Computed values

Formula, Case, Theory, Remark, Result
low-cristobalite SiO2(101) (single-silanol coverage: 4.9 nm⁻²), "band of the O-H stretch of weakly hydrogen-bonded OH bonded to Si (one mode per cell) at the reacting site after the step O-HfI3* + H → O-HfI2* + HI (earlier: HfI4 binds at O-H and loses I as HI), simulation cell of 1.6 nm²", r2SCAN+rVV10, the product may have lower forms, "mean internuclear distance r of the bonds taking part in the stretch 0.973 Å; k∥ (Cartesian, interatomic, along the bond) 43.3 eV/Å²; hydrogen-bonding distance r(H···I) 2.61 Å"
bare Si(001)-2×1, "band of the Ge-B stretch of BH2 bonded to two Ge (the lower in wavenumber of 2 such; one mode per cell) at the reacting site after the step BH3(g) → BH2* + H* (at the two atoms of one dimer (bare Ge and bare Ge)), simulation cell of 2.4 nm²", rev-vdW-DF2, the product may have lower forms, mean internuclear distance r of the bonds taking part in the stretch 2.225 Å
clean Si0.25Ge0.75(001)-2×1, "band of the antisymmetric B-H stretch of BH2 bonded to Si (one mode per cell) at the reacting site after the step BH3(g) → BH2* + H* (at the two atoms of one dimer (bare Si and bare Si)), 2.5 nm² cell", rev-vdW-DF2, the product may have lower forms, mean internuclear distance r of the bonds taking part in the stretch 1.202 Å
a-InGaZnO4 (6.9 OH/nm²), "band of the antisymmetric W-F stretch of F bonded to W (one mode per cell) at the reacting site after the step O-H* + WF6 → O-WF5* + HF, simulation cell of 1.2 nm²", r2SCAN+rVV10, "one small patch, and a learned potential made the glass; the product may have lower forms", "mean internuclear distance r of the bonds taking part in the stretch 1.908 Å; k∥ (Cartesian, interatomic, along the bond) 17.4 eV/Å²; share of the assigned vibration in the band 75 %"
"hydroxylated m-HfO2(-111) surface (OH coverage: 2.3 nm⁻² terminal, 2.3 nm⁻² bridging)", "band of the symmetric In-C stretch of CH3 bonded to In (one mode per cell) at the reacting site after the step O-H* + InMe3 → O-InMe2* + CH4, simulation cell of 1.3 nm²", PBEsol, another conformer than in r2SCAN+rVV10; the product may have lower forms, mean internuclear distance r of the bonds taking part in the stretch 2.145 Å
"β-Si3N4(0001) (NH2: 6.0 nm⁻², NH: 6.0 nm⁻²)", "band of the Si-N stretch of NH2 bonded to Si (one mode per cell) at the reacting site after the step N-H* + SiMe3Cl → N-SiMe2Cl* + CH4, simulation cell of 1.5 nm²", HSE06-D3(BJ), the product may have lower forms, mean internuclear distance r of the bonds taking part in the stretch 1.718 Å
hydroxylated m-ZrO2(-111) (4.5 μ-OH per nm²), "band of the O-H stretch of OH bonded to Hf and two Zr (one mode per cell) at the reacting site before the step O-HfCl3* + H2O → O-HfCl2(OH)* + HCl (earlier: HfCl4 binds at O-H and loses Cl as HCl), simulation cell of 1.3 nm²", rev-vdW-DF2, -, mean internuclear distance r of the bonds taking part in the stretch 0.978 Å
bare Ru(0001), "band of the C-H stretch of CH3 bonded to N (the lower in wavenumber of 2 such; 2 modes per cell) at the reacting site before the step NMe2* → MeN=CH2* + H* (earlier: NMe2 is adsorbed alone), 1.0 nm² cell", r2SCAN+rVV10, -, "mean internuclear distance r of the bonds taking part in the stretch 1.111 Å; k∥ (Cartesian, interatomic, along the bond) 24.4 eV/Å²"
hydroxylated α-Al2O3(0001) with a bridging OH density of 15.3 nm⁻², "band of the O-H stretch of hydrogen-bonded OH bonded to two Al (2 modes per cell) at the reacting site before the step O-H* + RuCp2 → O-Ru(C5H5)* + CpH, simulation cell of 1.4 nm²", r2SCAN+rVV10, -, "mean internuclear distance r of the bonds taking part in the stretch 0.973 Å; k∥ (Cartesian, interatomic, along the bond) 43.7 eV/Å²; hydrogen-bonding distance r(H···O) 2.08 Å"
bare Pt(111), "band of the Mo-O stretch of O bonded to Mo (one mode per cell) at the reacting site after the step MoO2Cl2 → MoOCl2* + O*, 1.1 nm² cell", PBEsol, the product may have lower forms, mean internuclear distance r of the bonds taking part in the stretch 1.670 Å
TiN(111) with 1 ML O in the next-layer N positions and H on one third of the O, "band of the antisymmetric Mo-O stretch of O bonded to Mo (one mode per cell) at the reacting site after the step O-H* + MoO2Cl2 → O-MoO2Cl* + HCl, simulation cell of 0.9 nm²", r2SCAN+rVV10, an idealized termination; the product may have lower forms, "mean internuclear distance r of the bonds taking part in the stretch 1.703 Å; k∥ (Cartesian, interatomic, along the bond) 45.4 eV/Å²"
bare Ir(111), "band of the antisymmetric N-C stretch of CH3 bonded to N (mixed with the rock of CH3 bonded to N; the higher in wavenumber of 2 such; one mode per cell) at the reacting site before the step SiMe3* → SiMe2* + Me* (earlier: SiMe3(NMe2) dissociates at its bond to NMe2), 1.0 nm² cell", r2SCAN+rVV10, -, "mean internuclear distance r of the bonds taking part in the stretch 1.470 Å; k∥ (Cartesian, interatomic, along the bond) 17.5 eV/Å²; share of the assigned vibration in the band 54 %"
adsorbate-free Mo(110), "band of the C-C stretch of CH bonded to two C and Mo (mixed with the bend of CH bonded to two C and two Mo; the highest in wavenumber of 3 such; 2 modes per cell) at the reacting site after the step aniline → NHPh* + H* (aniline dissociates at a bond to H), simulation cell of 1.1 nm²", r2SCAN+rVV10, the product may have lower forms, "mean internuclear distance r of the bonds taking part in the stretch 1.446 Å; k∥ (Cartesian, interatomic, along the bond) 24.4 eV/Å²; share of the assigned vibration in the band 41 %"
Si0.5Ge0.5(001)-2×1 (clean), "band of the symmetric Si-H stretch of SiH2 bonded to two Si (one mode per cell) at the reacting site after the step Si2H6(g) → Si2H5* + H* (at the two atoms of one dimer (bare Si and bare Si)), simulation cell of 2.5 nm²", r2SCAN+rVV10, the product may have lower forms, "mean internuclear distance r of the bonds taking part in the stretch 1.489 Å; k∥ (Cartesian, interatomic, along the bond) 16.4 eV/Å²"
adsorbate-free Cu(111), "band of the antisymmetric Cu-O stretch of O bonded to three Cu (2 modes per cell) at the reacting site after the step MoO2Cl2 → MoOCl2* + O*, simulation cell of 0.9 nm²", PBEsol, the product may have lower forms, mean internuclear distance r of the bonds taking part in the stretch 1.870 Å
GaN(10-10) slab with a single H adsorbed on every top-layer N and a single NH2 on every top-layer Ga, "band of the antisymmetric N-H stretch of weakly hydrogen-bonded NH2 bonded to Ga (one mode per cell) at the reacting site after the step N-H* + HfCl4 → N-HfCl3* + HCl, simulation cell of 1.0 nm²", rev-vdW-DF2, the product may have lower forms, mean internuclear distance r of the bonds taking part in the stretch 1.025 Å
bare bixbyite In2O3(111), "band of the antisymmetric In-O stretch of O bonded to Hf and three In (mixed with the In-O stretch of O bonded to Hf and two In; one mode per cell) at the reacting site after the step HfCl4 → HfCl3* + Cl*, simulation cell of 1.8 nm²", r2SCAN+rVV10, the product may have lower forms, "mean internuclear distance r of the bonds taking part in the stretch 2.201 Å; k∥ (Cartesian, interatomic, along the bond) 4.6 eV/Å²"